Calculated properties

r2SCAN meta-GGA predicts that Ga10PtY2 (No. 139) has a mean Bader basin volume (Y) of 17.6 Å³, a mean Bader basin volume (Pt) of 22.8 Å³ and a mean Bader basin volume (Ga) of 18.7 Å³. r2SCAN meta-GGA predicts that LiS6Te2Tl3 (No. 12) has a mean Bader basin volume (Li) of 4.0 Å³, a mean Bader basin volume (Tl) of 28.6 Å³, a mean Bader basin volume (Te) of 20.1 Å³ and a mean Bader basin volume (S) of 27.5 Å³. r2SCAN+rVV10 predicts that C10H12F6O6 (No. 14) has a mean Bader basin volume (C) of 6.0 Å³, a mean Bader basin volume (H) of 5.4 Å³, a mean Bader basin volume (O) of 15.2 Å³ and a mean Bader basin volume (F) of 14.5 Å³. r2SCAN+rVV10 predicts that AlBa2BiTe5 (No. 36) has a mean Bader basin volume (Ba) of 28.5 Å³, a mean Bader basin volume (Bi) of 26.7 Å³, a mean Bader basin volume (Al) of 9.1 Å³ and a mean Bader basin volume (Te) of 46.2 Å³. r2SCAN+rVV10 gives CeCl8Li2Sn (No. 2) a mean Bader basin volume (Li) of 3.7 Å³, a mean Bader basin volume (Ce) of 17.9 Å³, a mean Bader basin volume (Sn) of 21.5 Å³ and a mean Bader basin volume (Cl) of 33.9 Å³. r2SCAN+rVV10 gives HgHfSe2 (R-3m) a mean Bader basin volume (Hg) of 34.8 Å³, a mean Bader basin volume (Hf) of 13.0 Å³ and a mean Bader basin volume (Se) of 29.6 Å³. r2SCAN meta-GGA predicts that V3WIr4 (Cmmm) has a mean Bader basin volume (V) of 9.0 Å³, a mean Bader basin volume (W) of 13.6 Å³ and a mean Bader basin volume (Ir) of 17.8 Å³. r2SCAN meta-GGA predicts that As6Sc5Zr (No. 12) has a mean Bader basin volume (Sc) of 11.0 Å³, a mean Bader basin volume (Zr) of 14.3 Å³ and a mean Bader basin volume (As) of 29.3 Å³. r2SCAN meta-GGA gives AgBi2Pd6 (No. 12) a mean Bader basin volume (Pd) of 16.9 Å³, a mean Bader basin volume (Ag) of 16.4 Å³ and a mean Bader basin volume (Bi) of 19.4 Å³. r2SCAN meta-GGA predicts that LuIr3B2 (P6/mmm) has a mean Bader basin volume (Lu) of 13.3 Å³, a mean Bader basin volume (Ir) of 17.3 Å³ and a mean Bader basin volume (B) of 6.8 Å³. r2SCAN meta-GGA predicts that Cu6Ni2Pd (No. 187) has a mean Bader basin volume (Ni) of 11.5 Å³, a mean Bader basin volume (Pd) of 14.0 Å³ and a mean Bader basin volume (Cu) of 11.6 Å³. r2SCAN+rVV10 predicts that C2H8N10O4 (No. 14) has a mean Bader basin volume (C) of 6.7 Å³, a mean Bader basin volume (H) of 2.0 Å³, a mean Bader basin volume (O) of 14.0 Å³ and a mean Bader basin volume (N) of 11.1 Å³. r2SCAN+rVV10 predicts that Cs3Sr2UTe6 (C2/m) has a mean Bader basin volume (Cs) of 41.2 Å³, a mean Bader basin volume (Sr) of 21.0 Å³, a mean Bader basin volume (U) of 22.3 Å³ and a mean Bader basin volume (Te) of 52.9 Å³. r2SCAN+U predicts that Co2F5 (No. 9) has a mean Bader basin volume (Co) of 8.5 Å³ and a mean Bader basin volume (F) of 12.9 Å³. r2SCAN meta-GGA predicts that K4O12SrU3 (No. 229) has a mean Bader basin volume (K) of 19.3 Å³, a mean Bader basin volume (Sr) of 16.2 Å³, a mean Bader basin volume (U) of 14.3 Å³ and a mean Bader basin volume (O) of 16.1 Å³. r2SCAN+rVV10 gives Ba4S3 (R-3m) a mean Bader basin volume (Ba) of 34.5 Å³ and a mean Bader basin volume (S) of 37.3 Å³.